Formula; Space group; System; Theory; Remark; Result; experimental value
Si3C; P-4m2; P substituting for C, 1 in 8; WC; -; density of states within about 0.4 eV of the Fermi energy 0.106 states/eV per atom; -
VAlO₄; I4̄m2; mercury dopant on an aluminum site, substituted fraction x = 1/5; PBE; doubtful; "net spin magnetic moment per cell 0.088 μB; largest atomic spin magnetic moment 0.006 μB"; -
W₄S₇Se; P3m1; chlorine dopant on a sulfur site (site 2 of 7), with 3.57% chlorine; HSEsol; doubtful; net spin magnetic moment per cell 1 μB; -
MoGeSi; I4mm; (100) surface, 11.4 Å film; PBEsol; -; density of states within about 0.2 eV of the Fermi energy 0.594 states/eV per atom; -
OsMo(112̄0) surface; P6̄m2; 9.6-Å-thick slab; PBE; -; density of states within about 0.2 eV of the Fermi energy 0.790 states/eV per atom; -
SiGe₃N₄O₂; P1; -; PBE; doubtful; harmonic average of the effective mass of holes over crystal directions 2.313 m_0; -
Hf2ZrCN2; Pm; -; PBEsol; -; "mean separation ⟨d⟩ between nitrogen and its 6 closest neighbors 2.279 Å; mean separation ⟨d⟩ between carbon and its 6 closest neighbors 2.271 Å"; -
SiGe; Imm2; -; r²SCAN; -; calculated minimum direct band gap 0.554 eV; -
SnMg₂O₄(100) surface; Pbam; 10.4-Å-thick slab; PBEsol+D3; doubtful: it includes the strain energy of another functional's geometry; surface energy σ 2.0 J/m2; -
Cd4Zn2S3Se3; P3m1; -; PBE+D4; -; "calculated largest eigenvalue gap in the neighborhood of the Fermi level 0.689 eV; calculated E_gap (HOMO-LUMO) 0.689 eV"; -
sphalerite (ZnS); -; (110) slab, 9.5-Å-thick slab; PBE0@PBE; -; calculated E_g 4.4 eV; bulk ZnS (cubic, F-43m): band gap 3.67 eV (298 K)
PdCs₂Cl₄; P4/mmm; neutral palladium vacancy, 28-atom cell, chemical potentials of the pure elements; PBEsol; -; energy of formation 3.7 eV; -
Ni₂GeSi(100) surface; P2₁; 9.2-Å-thick slab; MACE-MPA-0 (machine-learned potential); -; surface energy σ 0.7 J/m2; -
Ge₂Bi₂Se₅; Cm; -; PBEsol; -; harmonic average of the effective mass of holes over crystal directions 0.258 m_0; -
Ga₈TeSe₇; P3m1; neutral gallium vacancy (site 2 of 8), 48-atom cell, chemical potentials of the pure elements; PBE+D3(BJ); -; energy of formation 2.5 eV; -
Pt₃S₂Se₄; P3̄m1; neutral hydrogen interstitial defect, 36-atom simulation cell; PBE+D3(BJ); -; maximum atomic displacement in the host lattice 0.458 Å; -
BiSnSbTe₄; R3m; 2D form, N = 2 layers; rVV10; -; calculated minimum direct band gap 0.424 eV; -
Na2IrO3; C2/m; Bi substituting for Ir, 16.7% Bi; PBE; -; "a 5.617 Å; lattice parameter b 9.697 Å; unit cell dimension c 5.689 Å; average nearest-neighbor distance at the 6-coordinate dopant site 2.269 Å; ΔV_atom/V_atom 3.440 %"; -
Mg₅Se₂Te₃(100) surface; C2/m; 18.3-Å-thick slab; rSCAN; doubtful: it includes the strain energy of another functional's geometry; surface energy σ 0.4 J/m2; -
LiAg3; I4/mmm; (100) surface, 4.0 Å film; PBEsol; -; surface energy σ 1.0 J/m2; -
NaBaP; P-62m; (10-10) surface, 6.8 Å film; B3LYP; -; calculated E_g 1.3 eV; -
ThB₆; Pm3̄m; hafnium dopant on a thorium site, substituted fraction x = 1/4; LDA+SOC; doubtful; substitution energy 3.2 eV; -
AuAg; R-3m; (10-10) surface, 6.8 Å film; PBEsol; doubtful: it includes the strain energy of another functional's geometry; surface energy σ 1.4 J/m2; -
FeZr₂(101) surface; I4/mcm; 6.3-Å-thick slab; WC; -; workfunction 3.3 eV; -
PbSi₉(112̄0) surface; R3m; 5.9-Å-thick slab; PBE; -; "average distance from each atom to its closest neighbor 2.356 Å; slab thickness between the outermost nuclei 5.913 Å; smallest interatomic separation 2.262 Å"; -
NiCo₄Fe₃; Amm2; -; PBEsol; -; magnetic moment per atom 1.8 μB per atom; -
InSe; P-1; -; HSE06; -; calculated E_g 1.2 eV; InSe (γ, R3m): band gap 1.26 eV (single crystal, 300 K, direct)
W₃GeSi₅; Fmm2; neutral silicon vacancy (next to 3 Ge, 2 Si and 5 W), 27-atom simulation cell; r²SCAN; -; density of states within about 0.4 eV of the Fermi energy 0.328 states/eV per atom; -
Ga₂SeS; R3m; 2D form, N = 3 layers; PBEsol+D3(BJ); doubtful; ionization potential (IP) 5.2 eV; -
SrHfO3; P4/mbm; -; PBE; -; "a 5.781 Å; unit cell dimension c 4.169 Å; mass per unit volume 7.486 g/cm³; average distance from each atom to its closest neighbor 2.197 Å; mean separation ⟨d⟩ between strontium and its 8 closest neighbors 2.767 Å"; SrHfO3 (perovskite): density 7.74 g/cm³ (from unit-cell volume)
AlGa₄In₃P₈; Pm; neutral indium vacancy (site 1 of 3), 32-atom cell, chemical potentials of the pure elements; PBE; -; energy of formation 3.8 eV; -
Al₃PAs₂(112̄0) surface; P3m1; 4.0-Å-thick slab; PBE+D3; -; electron affinity (EA) 3.7 eV; -